r²SCAN gives a-Co76B24 (remark: a learned potential made the glass) a ρ of 8.295 g/cc, a mean coordination number ⟨r⟩ of 12.2, a mean nearest-neighbour bond distance of 2.382 angstrom and an energy of formation of 0.0155 eV/atom.

r²SCAN+rVV10 gives melt-quenched amorphous 69.3SnO2·20.3Al2O3·10.5Ga2O3 (remark: a learned potential made the glass) a ρ of 5.599 g/cc, an E-modulus of 147 GPa, a mean coordination of the cations of 5.40, a mean nearest-neighbour bond distance of 1.983 angstrom and an energy of formation of -2.19 eV/atom.